We ran PBEsol on a (11-20) slab of zirconium ruthenium nitride (ZrRuN2) (No. 166) (10.0 Å film) and found that its work function Φ is 4.18 eV. We ran PBE on a (11-20) slab of layered lithium cobalt oxide (No. 166) (8.4 Å film) (remark: doubtful: it includes the strain energy of another functional's geometry) and found that its surface energy is 2.12 J/m². When a sheet of 2H-tungsten ditelluride (No. 194) (1 layer) is calculated with PBE, the conduction-band effective mass is 0.32 m0. When magnesium incorporated on the antimony sublattice (site 3 of 3) in BiSb3S2Te4 (No. 8) (1 in 9) is calculated with vdW-DF-cx (remark: doubtful: it includes the strain energy of another functional's geometry), the substitution energy is -1.83 eV. When zirconium tantalum molybdenum carbide (ZrTa2Mo3C6) (No. 10) is calculated with WC (remark: doubtful: it includes the strain energy of another functional's geometry), the heat of formation is -0.35 eV per atom. When Pb3ZrHfTiO9 (No. 6) is calculated with rSCAN (remark: doubtful: it includes the strain energy of another functional's geometry), the formation energy referenced to the Pm phases of Pb3ZrTi2O9 and Pb3ZrHf2O9 is 1.812 meV atom⁻¹. We ran PBE on a (11-20) slab of PbSnSSe (No. 160) (8.4 Å film) (remark: doubtful: it includes the strain energy of another functional's geometry) and found that its surface energy is 0.18 J/m². When a neutral C vacancy (next to 3 Nb and 3 Zr) in Zr3NbC4 (R-3m) (32-atom cell) is calculated with r2SCAN+rVV10, the D(E) averaged from about 0.4 eV below to about 0.4 eV above E_F is 0.239 states/eV per atom. When a neutral germanium-on-tin antisite defect (next to 3 S and 3 Se) in a sheet of Sn2GeS2Se4 (27-atom cell) is calculated with r2SCAN (remark: doubtful), the CBM depth below vacuum is 5.42 eV. In the lab, SnO2 (P42/mnm) shows an ionisation energy of 8.6 eV. We ran PBEsol on the (100) surface of rutile SnO2 (P42/mnm) (9.5 Å film) and found that its ionization potential (IP) is 8.06 eV. When yttrium indium nitride (YInN2) (No. 123) is calculated with PBE, the volume is 14.0 Å^3/atom. When cobalt incorporated on the chromium sublattice in cadmium chromium sulfide thiospinel (12.5% Co) is calculated with LDA, the total spin moment m_s of the cell is 21 Bohr magnetons and the largest on-site spin moment is 3.168 Bohr magnetons.